r²SCAN with spin–orbit coupling predicts that IrTe$_2$ [C2] (r2SCAN structure, axes b < a < c) (remark: without dispersion, so weakly bound layers or chains may lie too far apart) has a ρλ (constant λ, from direction-averaged σ) of 37.9 ×10⁻¹⁶ Ω m². RPBE gives YAu$_2$Si$_2$ [I4/mmm] (remark: not checked against measurements) a ρλ along the a axis at constant λ of 18.2 ×10⁻¹⁶ Ω m², a ρ₀λ product along c (constant mean free path approximation) of 15.1 ×10⁻¹⁶ Ω m² and a ρλ averaged over directions at constant λ of 17.0 ×10⁻¹⁶ Ω m². DFT-PBEsol predicts that CoB [Pnma] (r2SCAN structure, axes b < c < a) (remark: it has a gap, or nearly one, in some functional, so may be no metal) has a ρλ along the a axis at constant λ of 123 ×10⁻¹⁶ Ω m², a resistivity–mean free path product for transport along b, constant-λ approximation of 121 ×10⁻¹⁶ Ω m², a ρ₀λ product along c (constant mean free path approximation) of 126 ×10⁻¹⁶ Ω m² and a ρλ (constant λ, from direction-averaged σ) of 123 ×10⁻¹⁶ Ω m². hybrid DFT (HSE06) gives LiLuSn [P6$_3$mc] (r2SCAN structure) (remark: this method found a gap on its coarse mesh, which may be false) a ρλ along the a axis at constant λ of 53.7 ×10⁻¹⁶ Ω m², a ρ₀λ product along c (constant mean free path approximation) of 67.3 ×10⁻¹⁶ Ω m² and a ρλ (constant λ, from direction-averaged σ) of 57.6 ×10⁻¹⁶ Ω m². hybrid DFT (HSE06) predicts that CaAuBi [F$\bar{4}$3m] (r2SCAN structure) (remark: without dispersion, so weakly bound layers or chains may lie too far apart; its Fermi surface is small, so slight doping could change this greatly) has a ρ₀λ product (constant mean free path approximation) of 184 ×10⁻¹⁶ Ω m². hybrid DFT (HSE06) predicts that LuCuSi [P63/mmc] (r2SCAN structure) has a ρλ along the a axis at constant λ of 23.6 ×10⁻¹⁶ Ω m², a ρ₀λ product along c (constant mean free path approximation) of 62.5 ×10⁻¹⁶ Ω m² and a ρλ (constant λ, from direction-averaged σ) of 29.8 ×10⁻¹⁶ Ω m². LAK predicts that La$_2$PBr$_2$ [P$\bar{3}$m1] (r2SCAN structure) (remark: without dispersion, so weakly bound layers or chains may lie too far apart) has a ρλ along the a axis at constant λ of 23.1 ×10⁻¹⁶ Ω m², a ρ₀λ product along c (constant mean free path approximation) of 2440 ×10⁻¹⁶ Ω m² and a ρλ (constant λ, from direction-averaged σ) of 34.5 ×10⁻¹⁶ Ω m². hybrid DFT (HSE06) predicts that Lu3Ni2Ge3 [Cmcm] (r2SCAN structure, axes a < b < c) has a ρλ along the a axis at constant λ of 21.1 ×10⁻¹⁶ Ω m², a resistivity–mean free path product for transport along b, constant-λ approximation of 33.1 ×10⁻¹⁶ Ω m², a ρ₀λ product along c (constant mean free path approximation) of 41.8 ×10⁻¹⁶ Ω m² and a ρλ (constant λ, from direction-averaged σ) of 29.6 ×10⁻¹⁶ Ω m². RPBE gives LuPdIn [P$\bar{6}$2m] (remark: not checked against measurements) a ρλ along the a axis at constant λ of 21.9 ×10⁻¹⁶ Ω m², a ρ₀λ product along c (constant mean free path approximation) of 9.72 ×10⁻¹⁶ Ω m² and a ρλ averaged over directions at constant λ of 15.4 ×10⁻¹⁶ Ω m². DFT (r2SCAN) gives V2IrB2 [Pnnm] (r2SCAN structure, axes c < a < b) a ρλ along the a axis at constant λ of 20.2 ×10⁻¹⁶ Ω m², a resistivity–mean free path product for transport along b, constant-λ approximation of 14.2 ×10⁻¹⁶ Ω m², a ρ₀λ product along c (constant mean free path approximation) of 9.78 ×10⁻¹⁶ Ω m² and a ρλ (constant λ, from direction-averaged σ) of 13.5 ×10⁻¹⁶ Ω m². LAK gives SrAu2 [Imma] (r2SCAN structure, axes a < b < c) a ρλ along the a axis at constant λ of 17.1 ×10⁻¹⁶ Ω m², a resistivity–mean free path product for transport along b, constant-λ approximation of 29.2 ×10⁻¹⁶ Ω m², a ρ₀λ product along c (constant mean free path approximation) of 18.8 ×10⁻¹⁶ Ω m² and a ρλ (constant λ, from direction-averaged σ) of 20.5 ×10⁻¹⁶ Ω m². hybrid DFT (HSE06) predicts that hexagonal MoP (remark: not checked against measurements) has a ρλ along the a axis at constant λ of 13.2 ×10⁻¹⁶ Ω m², a ρ₀λ product along c (constant mean free path approximation) of 9.69 ×10⁻¹⁶ Ω m² and a ρλ averaged over directions at constant λ of 11.8 ×10⁻¹⁶ Ω m². LAK gives MoP$_4$ [C2/c] (r2SCAN structure, axes a < c < b) (remark: its Fermi surface is small, so slight doping could change this greatly) a ρλ (constant λ, from direction-averaged σ) of 352 ×10⁻¹⁶ Ω m². hybrid DFT (HSE06) gives Sc$_6$Pb$_5$ [Ibam] (r2SCAN structure, axes c < a < b) a ρλ along the a axis at constant λ of 43.8 ×10⁻¹⁶ Ω m², a resistivity–mean free path product for transport along b, constant-λ approximation of 43.4 ×10⁻¹⁶ Ω m², a ρ₀λ product along c (constant mean free path approximation) of 44.5 ×10⁻¹⁶ Ω m² and a ρλ (constant λ, from direction-averaged σ) of 43.9 ×10⁻¹⁶ Ω m². DFT-PBEsol predicts that L12 NbZn$_3$ [Pm$\bar{3}$m] (r2SCAN structure) has a ρ₀λ product (constant mean free path approximation) of 14.8 ×10⁻¹⁶ Ω m². r²SCAN with spin–orbit coupling predicts that Li$_2$BaMg$_2$Si$_2$ [R$\bar{3}$m] (r2SCAN structure) (remark: its Fermi surface is small, so slight doping could change this greatly; it has a gap, or nearly one, in some functional, so may be no metal) has a ρλ along the a axis at constant λ of 281 ×10⁻¹⁶ Ω m², a ρ₀λ product along c (constant mean free path approximation) of 308 ×10⁻¹⁶ Ω m² and a ρλ (constant λ, from direction-averaged σ) of 289 ×10⁻¹⁶ Ω m². DFT-PBEsol gives Zr2Ni2Sn [P4/mbm] (r2SCAN structure) a ρλ along the a axis at constant λ of 30.8 ×10⁻¹⁶ Ω m², a ρ₀λ product along c (constant mean free path approximation) of 8.28 ×10⁻¹⁶ Ω m² and a ρλ (constant λ, from direction-averaged σ) of 16.2 ×10⁻¹⁶ Ω m². LAK predicts that TaRhTe4 [Pmn21] (r2SCAN structure, axes a < b < c) (remark: without dispersion, so weakly bound layers or chains may lie too far apart; its Fermi surface is small, so slight doping could change this greatly) has a ρλ along the a axis at constant λ of 100 ×10⁻¹⁶ Ω m², a resistivity–mean free path product for transport along b, constant-λ approximation of 640 ×10⁻¹⁶ Ω m², a ρ₀λ product along c (constant mean free path approximation) of 489 ×10⁻¹⁶ Ω m² and a ρλ (constant λ, from direction-averaged σ) of 221 ×10⁻¹⁶ Ω m². LAK gives rock-salt SnAs [Fm-3m] (r2SCAN structure) a ρ₀λ product (constant mean free path approximation) of 9.75 ×10⁻¹⁶ Ω m². hybrid DFT (HSE06) predicts that YNiGe$_3$ [Cmmm] (r2SCAN structure, axes a < c < b) has a ρλ along the a axis at constant λ of 15.5 ×10⁻¹⁶ Ω m², a resistivity–mean free path product for transport along b, constant-λ approximation of 59.5 ×10⁻¹⁶ Ω m², a ρ₀λ product along c (constant mean free path approximation) of 17.1 ×10⁻¹⁶ Ω m² and a ρλ (constant λ, from direction-averaged σ) of 21.5 ×10⁻¹⁶ Ω m². DFT (r2SCAN) predicts that FeB-type YPt (r2SCAN structure, axes b < c < a) has a ρλ along the a axis at constant λ of 14.7 ×10⁻¹⁶ Ω m², a resistivity–mean free path product for transport along b, constant-λ approximation of 13.3 ×10⁻¹⁶ Ω m², a ρ₀λ product along c (constant mean free path approximation) of 24.4 ×10⁻¹⁶ Ω m² and a ρλ (constant λ, from direction-averaged σ) of 16.3 ×10⁻¹⁶ Ω m². DFT-PBEsol predicts that LiPdGa$_2$ [Fm$\bar{3}$m] (r2SCAN structure) has a ρ₀λ product (constant mean free path approximation) of 11.0 ×10⁻¹⁶ Ω m². DFT (r2SCAN) gives NbNiP$_2$ [Pnma] (r2SCAN structure, axes b < a < c) a ρλ along the a axis at constant λ of 22.0 ×10⁻¹⁶ Ω m², a resistivity–mean free path product for transport along b, constant-λ approximation of 25.9 ×10⁻¹⁶ Ω m², a ρ₀λ product along c (constant mean free path approximation) of 30.3 ×10⁻¹⁶ Ω m² and a ρλ (constant λ, from direction-averaged σ) of 25.6 ×10⁻¹⁶ Ω m². LAK predicts that TaH$_2$ [Fm$\bar{3}$m] (r2SCAN structure) has a ρ₀λ product (constant mean free path approximation) of 7.17 ×10⁻¹⁶ Ω m². DFT-PBEsol predicts that LaGaBi2 [P6/mmm] (r2SCAN structure) (remark: without dispersion, so weakly bound layers or chains may lie too far apart) has a ρλ along the a axis at constant λ of 47.8 ×10⁻¹⁶ Ω m², a ρ₀λ product along c (constant mean free path approximation) of 19.4 ×10⁻¹⁶ Ω m² and a ρλ (constant λ, from direction-averaged σ) of 32.1 ×10⁻¹⁶ Ω m². LAK predicts that mitrofanovite Pt$_3$Te$_4$ (r2SCAN structure) (remark: without dispersion, so weakly bound layers or chains may lie too far apart) has a ρλ along the a axis at constant λ of 17.4 ×10⁻¹⁶ Ω m², a ρ₀λ product along c (constant mean free path approximation) of 51.0 ×10⁻¹⁶ Ω m² and a ρλ (constant λ, from direction-averaged σ) of 22.3 ×10⁻¹⁶ Ω m². DFT-PBEsol predicts that PtCu$_3$ [Pm$\bar{3}$m] (remark: not checked against measurements) has a ρ₀λ product (constant mean free path approximation) of 8.64 ×10⁻¹⁶ Ω m². DFT (r2SCAN) gives Lu3Cu4Ge4 [Immm] (r2SCAN structure, axes a < b < c) a ρλ along the a axis at constant λ of 21.6 ×10⁻¹⁶ Ω m², a resistivity–mean free path product for transport along b, constant-λ approximation of 31.1 ×10⁻¹⁶ Ω m², a ρ₀λ product along c (constant mean free path approximation) of 44.9 ×10⁻¹⁶ Ω m² and a ρλ (constant λ, from direction-averaged σ) of 29.8 ×10⁻¹⁶ Ω m². DFT (r2SCAN) predicts that Nb$_5$Sb$_4$ [I4/m] (r2SCAN structure) has a ρλ along the a axis at constant λ of 28.0 ×10⁻¹⁶ Ω m², a ρ₀λ product along c (constant mean free path approximation) of 20.3 ×10⁻¹⁶ Ω m² and a ρλ (constant λ, from direction-averaged σ) of 24.8 ×10⁻¹⁶ Ω m². hybrid DFT (HSE06) predicts that Sc$_3$Cu$_4$Si$_4$ [Immm] (r2SCAN structure, axes a < b < c) has a ρλ along the a axis at constant λ of 21.5 ×10⁻¹⁶ Ω m², a resistivity–mean free path product for transport along b, constant-λ approximation of 25.7 ×10⁻¹⁶ Ω m², a ρ₀λ product along c (constant mean free path approximation) of 51.9 ×10⁻¹⁶ Ω m² and a ρλ (constant λ, from direction-averaged σ) of 28.6 ×10⁻¹⁶ Ω m². TASK predicts that nickeline (NiAs) [P63/mmc] (remark: not checked against measurements; the lattice has imaginary phonons at 295 K in one or more functionals) has a ρλ along the a axis at constant λ of 9.01 ×10⁻¹⁶ Ω m², a ρ₀λ product along c (constant mean free path approximation) of 7.82 ×10⁻¹⁶ Ω m² and a ρλ averaged over directions at constant λ of 8.57 ×10⁻¹⁶ Ω m². hybrid DFT (HSE06) predicts that LaPdSn [P$\bar{6}$2m] (r2SCAN structure) has a ρλ along the a axis at constant λ of 72.0 ×10⁻¹⁶ Ω m², a ρ₀λ product along c (constant mean free path approximation) of 25.5 ×10⁻¹⁶ Ω m² and a ρλ (constant λ, from direction-averaged σ) of 44.8 ×10⁻¹⁶ Ω m².